formula, symmetry, case, functional, remark, result
amorphous In-Ga-Zn oxide (In:Ga:Zn = 1:3:2), -, "O atom (bonded to 1 In, 1 Ga and 1 Zn; 2.84 Å from the defect) at an O vacancy holding two H (charge 0; as two H on metals; the missing O was bonded to 2 Ga and 1 Zn; nearest metals Ga at 1.9 Å, Ga at 2.0 Å, Zn at 2.2 Å, Ga at 3.1 Å and Ga at 3.2 Å)", HSE06 on r2SCAN geometries, such values missed their lab check; a learned potential made the glass, C_Q (e²qQ/h) of ¹⁷O 5.83 MHz
MoPt2, Immm, "(100) top surface, current in that plane and perpendicular to [010], single crystal with fully diffuse surfaces", PBEsol + a Boltzmann size-effect model, not checked against measurements; its bulk resistivity comes from a calculation that missed its lab check; the lattice has imaginary phonons at 295 K in one or more functionals, "line resistivity at 295 K (5 nm CD, aspect ratio 1) 61.2 μΩ-cm; line resistivity at 295 K (10 nm CD, aspect ratio 1) 42.5 μΩ-cm; line resistivity at 295 K (20 nm CD, aspect ratio 1) 33.3 μΩ-cm"
isolated neutral Sc–Au atom pair, -, "lowest electronic state found, relative to the separate atoms", scalar-relativistic LDA, not checked against measurements, V(r = 1.3 Å) 36.91 eV; V(r = 1.4 Å) 22.64 eV; V(r = 1.5 Å) 13.35 eV; V(r = 1.6 Å) 7.352 eV; V(r = 1.8 Å) 0.568 eV; V(r = 2 Å) -2.325 eV
amorphous InGaZnO4 of low density (5.53 g/cm³), -, "O atom (bonded to 2 In, 1 Ga and 1 Zn at 1.90 to 2.26 Å), defect-free, quenched sample 7", r2SCAN with semicore states, such values missed their lab check; a learned potential made the glass, C_Q (e²qQ/h) of ¹⁷O 3.54 MHz
aqueous Si–N hydrolysis of the Si(NH2)(OH)2-N(SiH3)2 cluster model of SiN_x with water as the attacking species, -, "3 further explicit waters, in pure water, associative path", ωB97M-V/SMD//B3LYP-D4, "this method missed its lab check; in ωB97M-V/SMD it lies below a neighboring minimum, so is no barrier from that side", "TS2 free energy referenced to the free reactants (H-transfer step, T = 25 °C) 58.9 kJ/mol; G(TS3, Si-N breaking + H transfer) − G(separated reactants) at 25 °C 55.6 kJ/mol"
the aqueous reaction HF + SiH(OH)2(SiH3) → SiF(OH)2(SiH3) + H2, -, "undissociated molecules at 1 mol/L in pure water, no explicit solvent", ωB97M-V/C-PCM//B3LYP-D4, checked against only a few measurements, reaction Gibbs energy ΔrG at 25 °C -131.7 kJ/mol
gas-phase reaction NbF5(NMe3) → NbF5 + NMe3, -, -, ωB97M-V//PBE0-D3(BJ), not checked against measurements, bond dissociation enthalpy at 298 K 127.3 kJ/mol; ΔGr at 298 K and 1 bar 79 kJ/mol; ΔGr at 500 K and 1 bar 47 kJ/mol; ΔGr at 700 K and 1 bar 15 kJ/mol
perovskite SrTiO3/BaZrO3 (110) superlattice, -, "2 and 2 cation planes in turn, stress-free", PBEsol, not checked against measurements, relative energy ΔE referenced to 0.5 perovskite SrTiO3 and 0.5 perovskite BaZrO3 121.8 meV per formula unit
the gas-phase reaction BH2(OSiMe3) → BH + SiMe3(OH), -, -, r2SCAN-D4//PBE0-D3(BJ), not checked against measurements; the saddle lies below the separated products, enthalpy of activation at 298 K (one step) 452.1 kJ/mol
alpha-quartz silica, -, "O self-interstitial, net spin 1 μB at charge -1 and 0 μB at charge -2, in a metastable form at charge -1", HSE06, "such barriers missed their lab check, and real ones can be far lower", "ΔEb for electron capture, q = -1 (classical, from potential energy curves along the configuration coordinate) 0.15 eV; electron capture barrier from Marcus theory (initial charge state -1) 0.20 eV; non-radiative hole-capture barrier by Marcus theory, starting from charge state -2 0.69 eV"
an isolated pair of neutral Na and Kr atoms, -, "lowest electronic state found, spin-unrestricted", scalar-relativistic r2SCAN, -, net number of unpaired spins at a separation of 1.8 Å 1; net number of unpaired spins at a separation of 2 Å 1; net number of unpaired spins at a separation of 2.2 Å 1; net number of unpaired spins at a separation of 2.4 Å 1; net number of unpaired spins at a separation of 2.6 Å 1; net number of unpaired spins at a separation of 2.8 Å 1
m-HfO2 (space group P21/c) with substitutional La at 12.5% and Ce at 6.25% of cation sites plus charge-compensating vacancies at 3.12% of O sites, -, "stress-free, one quasi-random Hf26La4Ce2O62 cell", r2SCAN, not checked against measurements, ⟨ε∞⟩ 4.65
gaseous TiFCl, -, name: chlorofluorotitanium, ωB97M-V//ωB97X-D3(BJ), not checked against measurements; a ground state's spin is unsure, adiabatic electron affinity (AEA) 1.23 eV; vertical electron detachment energy of the anion 1.30 eV
"Si adatom on RuSi(110) (CsCl-type, Ru/Si-terminated)", -, ideal cut, PBEsol, the same calculation in r2SCAN missed its lab check on pure metals' adatoms, "migration energy along [001] 0.48 eV; activation energy Q for [001] diffusion, formation plus migration, at exact stoichiometry and 300 °C 0.83 eV; energy barrier to migration at right angles to [001] 0.42 eV; diffusion activation energy normal to [001], including the defect formation energy, for the stoichiometric crystal at 300 °C 0.78 eV"
hydrogen-passivated Si(100)-2×1 surface with one hydrogen atom on each dimer atom, -, "etch step H2O2(g) → H2O (near the surface, with no covalent bond to it) + O (on a further Si and its neighbour Si), with the surface's Si-Si parted (the first reaction of H2O2 near the Si-Si dimer bond of (*Si)2(*SiH)SiH; biaxially strained by +2%), 1.23 nm² cell", r2SCAN+rVV10, not checked against measurements, adsorption energy ΔE_ads of the unreacted species (more negative = more strongly bound) -0.31 eV; reaction energy from separated reactants to product -5.04 eV
the coincidence interface of Ru(0001) with N-terminated WC-type TaN(0001), -, "matched at 16:13 surface cells, rotated by 13.9°, TaN strained by 2.2% and 2.2%", PBEsol, the same calculation in r2SCAN missed its lab check; an idealized interface; the parted face is only metastable, work of adhesion 3.38 J m-2
gas-phase dissociative electron attachment e⁻ + YH(OMe)2 → Y(OMe)2⁻ + H, -, -, B2GP-PLYP-D3(BJ)//ωB97X-D3(BJ), not checked against measurements, 0 K thermochemical threshold energy 2.05 eV
4H-silicon carbide, -, "substitutional P on the Si site complexed with interstitial H, 4H polytype, charge 0, on the Si site with 4 C at 1.89 to 1.90 Å, atom: C with 1 P at 1.84 Å and 3 Si at 1.89 to 1.92 Å, 1.8 Å from the defect", r2SCAN, -, ground-state Bader charge of C -2.44 e; Bader charge difference Δq of C (defective minus pristine crystal) 0.29 e
zero-bias junction of FE Hf0.5Zr0.5O2(001) (Pca2_1) with Ti-terminated TiN(111) on both sides, -, "8 cation planes thick, ordered alloy, rock-salt TiN strained to fit the film, abrupt single-domain model, polarization counted from cubic fluorite, polarized from bottom to top, with one O vacancy between cation planes 5 and 6 from the bottom, on a site that is fourfold in the bulk, one per 79 Å², neutral cell, planes counted from the interface that the polarization points away from", r2SCAN+rVV10, not checked against measurements; the film became distorted at an interface, out-of-plane polar cation–anion displacement in cation layer 2 0.26 Å; out-of-plane polar cation–anion displacement in cation layer 3 0.27 Å; out-of-plane polar cation–anion displacement in cation layer 4 0.27 Å; out-of-plane polar cation–anion displacement in cation layer 5 0.26 Å; out-of-plane polar cation–anion displacement in cation layer 6 0.26 Å; out-of-plane polar cation–anion displacement in cation layer 7 0.18 Å
m-zirconia, -, "substitutional Te on the O site, on the O site with 3 Zr neighbours at a mean 2.09 Å, net spin 0 μB at charge +2 and 1 μB at charge +1, in a metastable form at charge +1", HSE06, "it has rearranged away from the named sites; one charge is never the lowest (negative U); such barriers missed their lab check, and real ones can be far lower", electron capture barrier from Marcus theory (initial charge state +2) 0.02 eV
gas-phase dissociation AlMe(OAc)⁺ → AlMe⁺ + OAc, -, -, ωB97M-V//ωB97X-D3(BJ), not checked against measurements, 0 K dissociation energy 6.03 eV
"wurtzite CoO(0001) with 5.7 bridging OH per nm² (a model of cobalt's native oxide) versus methylated amorphous SiO2 (a model of SiOCH), with 2.8 Si-CH3 and 1.4 OH per nm²", -, "initial uptake of bis(ethylcyclopentadienyl)ruthenium with no inhibitor, precursor at 10 Pa", transition-state theory on r2SCAN+rVV10 (no better than guessing on published processes), "this method missed its lab check on sticking probabilities; first steps on ideal surfaces, not a film's selectivity; one patch of a glass that a learned potential made; the slab may have a lower form; this approach missed its lab check on selectivity; uptake on SiOCH may be too high; uptake on oxidised Co may be too high", "log₁₀(r(oxidised Co)/r(SiOCH)), T = 250 °C 12.4; log₁₀(r(oxidised Co)/r(SiOCH)), T = 350 °C 9.8"
one Al atom on free-standing graphene with a four-atom hole (one C and its three neighbours), -, where it lands, r2SCAN+rVV10, this method missed its lab check, distance from the sheet's mid-plane 2.07 Å
the gas-phase dissociative ionization e⁻ + In(SH)3 → In(SH)2⁺ + SH + 2 e⁻, -, -, CCSD(T)//ωB97X-D3(BJ), not checked against measurements, 0 K thermochemical threshold energy 10.25 eV